Crystal; Symmetry; Case; experimental value; Theory; Remark; EA [eV]
CsHF₂ (cesium hydrogen fluoride); -; slab model of the (100) surface, thickness ≈ 9 Å, indices referred to the ordered cell; -; revTPSS; -; 0.8
GeSi3; Pmn21; (100) surface, 5.9 Å film, hydrogen-capped; -; GGA-PBE; -; 3.1
B1 zinc monoxide; -; (001) slab, slab thickness = 8.5 Å; ZnO (P63mc): electron affinity = 4.2 eV (approximate value); PBE+D3(BJ); -; 4.3
GeBiSbTe₄; -; 2D sheet; -; SCAN; doubtful; 4.2
Ga₂AlPAs₂; I4̄m2; (100) slab, slab thickness = 5.9 Å; -; HSE06@PBE; -; 4.8
BaCO₃ (barium carbonate); R3m; (112̄0) slab, slab thickness = 10.8 Å; -; GGA-PBE; -; 1.2
diamond-cubic germanium; Fd3̄m; (111) slab, 16.6 Å film with H-terminated surfaces; -; GGA-PBEsol; -; 4.3
tetragonal tungstia; P4/ncc; (100) slab, slab thickness = 5.2 Å; WO3 (P21/c): electron affinity = 6.4 eV; r2SCAN meta-GGA; -; 5.5
ordered Mg₀.₈Zn₀.₂O; -; slab model of the (100) surface, thickness ≈ 13 Å, indexed as {211} in the underlying cubic cell; -; PBE+D3(BJ); -; 4.0
chalcopyrite copper aluminium disulphide; I4̄2d; (110) slab, slab thickness = 7.5 Å; -; DFT-LDA; -; 3.9
InGaN2; I-42d; (110) surface, 5.1 Å film; -; PBE0@PBE; -; 4.3
Cs₂GeF₆ (caesium hexafluorogermanate); Fm3̄m; (110) slab, slab thickness = 9.7 Å; -; MS2; -; 1.9